{"compound": "Hf4Ir4Bi3Sb", "space_group": "P-43m", "method": "MACE-MPA-0 (machine-learned potential)", "incompressibility [GPa]": 149}